TaS2H (#160) by optB88-vdW -> formation energy per atom -1.12 eV atom⁻¹
GaAl3BAs5 (#160) by DFT (PBEsol) -> formation energy per atom -0.19 eV atom⁻¹
ordered TlGaS0.5Se1.5 (#160) by r2SCAN meta-GGA (remark: doubtful: it includes the strain energy of another functional's geometry) -> formation energy per atom -0.42 eV atom⁻¹
Cs4GaI5 (#79) by DFT (PBEsol) -> formation energy per atom -1.43 eV atom⁻¹
NbTiGeSi3 (#5) by optB88-vdW (remark: doubtful: it includes the strain energy of another functional's geometry) -> formation energy per atom -0.38 eV atom⁻¹
ScAlSi (#139) by r2SCAN+rVV10 (remark: doubtful: it includes the strain energy of another functional's geometry) -> formation energy per atom -0.61 eV atom⁻¹
AlIn3AsSb3 (Pmm2) by PET-OMAD-S (machine-learned potential) -> formation energy per atom -0.11 eV atom⁻¹
PbSn5Se6 (C2/m) by DFT-LDA (remark: doubtful: it includes the strain energy of another functional's geometry) -> formation energy per atom -0.45 eV atom⁻¹
KIrSe2 (#164) by RPA@r2SCAN -> formation energy per atom -0.75 eV atom⁻¹
Zn3S2Te (#119) by HSE06 hybrid DFT -> formation energy per atom -0.78 eV atom⁻¹
Pd3Al (#127) by SevenNet-l3i5 (machine-learned potential) -> formation energy per atom -0.63 eV atom⁻¹
wurtzite beryllium selenide by DFT-LDA -> formation energy per atom -0.82 eV atom⁻¹